First-principles data

Crystal & Symmetry & System & Method & Remark & Result \\
\hline
Ti6SiC4 & Cmcm & - & r2SCAN & - & shear modulus 149 GPa; Young's modulus 360 GPa \\
AgCuZnSiTe4 & I-4 & (102) surface & HSE06, as a correction to r2SCAN+rVV10 & about 0.4 eV less on a face of like energy & ionisation energy by HSE06 5.18 eV; electron affinity by HSE06 at the most stable face 4.04 eV \\